SrSnP (#129), (100) surface plane, 8.6-Å-thick slab
functional: DFT (PBEsol)
mean distance to the nearest neighbour: 2.623 Å
distance between the film's outermost nuclei: 6.428 Å
shortest distance between two atoms: 2.397 Å

AlTaO4 (#109), (110) surface plane, 4.6-Å-thick slab
functional: LAK
ionization potential: 8.39 eV

Zr10AlGaSn6 (#162)
functional: DFT (PBEsol)
volume: 20.8 Å³ per atom

BaWO4 (#141), (110) surface plane, 5.7-Å-thick slab
functional: DFT (PBE)
electron affinity: 1.99 eV

zincblende CdO, (110) surface plane, 7.2-Å-thick slab
functional: DFT (PBE)
remark: doubtful: it includes the strain energy of another functional's geometry
surface energy: 0.71 J/m²
lab value: CdO (Fm-3m): mean surface energy 0.5 J/m² (rough surface enthalpy from heat of dissolution of powder, heat of solution calorimetry)

hexagonal close-packed Zn, (0001) surface plane, 12.4-Å-thick slab
functional: PBE+D3(BJ)
density of states within about 0.2 eV of the Fermi level: 0.222 states/eV per atom

LiFeN (#186), (11-20) surface plane, 8.8-Å-thick slab
functional: WC
remark: doubtful: it includes the strain energy of another functional's geometry
surface energy: 1.70 J/m²

HfTiC (Cmmm), (100) surface, 14.1 Å film
functional: DFT (PBE)
computed band gap: 0.00 eV

TaNbRu6 (P4/mmm), Ir substituting for Ru (next to 8 Ru and 4 Ta), 1 in 24
functional: r2SCAN+rVV10
density of states within about 0.4 eV of the Fermi level: 1.055 states/eV per atom

parkerite-type Pd3Bi2Se2
functional: r2SCAN meta-GGA
remark: doubtful: it includes the strain energy of another functional's geometry
formation energy: -0.38 eV per atom

TiPN3 (#38), oxygen substitutional on nitrogen (next to 1 P), 1 of 18 replaced
functional: RPBE
remark: doubtful
net spin moment of the cell: 0.016 μB
largest spin moment on one atom: 0.003 μB

BaSi (Cmcm), (001) surface, 8.3 Å film
functional: DFT (PBE)
mean distance to the nearest neighbour: 2.887 Å
distance between the film's outermost nuclei: 6.829 Å
shortest distance between two atoms: 2.389 Å